First-principles data

Within PBE0-D3(BJ)//ωB97X-D3(BJ), the gas-phase dissociative ionization e⁻ + W(CF3)F5 → W(CF3)F4 + F⁺ + 2 e⁻ (remark: not checked against measurements) is found to have a thermochemical threshold energy at 0 K of 21.76 eV.

I⁻ production by DEA to gas-phase BI2 with BI as the neutral fragment was studied in ωB97M-V//ωB97X-D3(BJ) (remark: not checked against measurements), where its thermochemical threshold energy at 0 K equals -0.94 eV.

the gas-phase ion-pair formation e⁻ + ZrCl4(PMe3) → ZrCl3(PMe3)⁺ + Cl⁻ + e⁻ was studied in B2GP-PLYP-D3(BJ)//ωB97X-D3(BJ) (remark: not checked against measurements), where its thermochemical threshold energy at 0 K equals 7.04 eV.

dissociative electron attachment to gas-phase AlHCl2 yielding AlCl2⁻ + H was studied in PBE0-D3(BJ)//ωB97X-D3(BJ) (remark: not checked against measurements), where its thermochemical threshold energy at 0 K equals 1.13 eV.